Q: What does r2SCAN give for Ni₂Hf₃SiGe₃ in Cm, no. 8?
A: The average distance from Si to its 3 nearest neighbors is 2.358 Å and the average distance from Ge to its 3 nearest neighbors is 2.365 Å.

Q: What does r2SCAN give for Ni₂Co₂Hf₄SiGe₇ in Cm, no. 8?
A: The average distance from Si to its 3 nearest neighbors is 2.349 Å and the average distance from Ge to its 3 nearest neighbors is 2.422 Å.

Task: estimate the r2SCAN result for PtLaSiGe in Amm2, no. 38.
Answer: average distance from Si to its 3 nearest neighbors 2.481 Å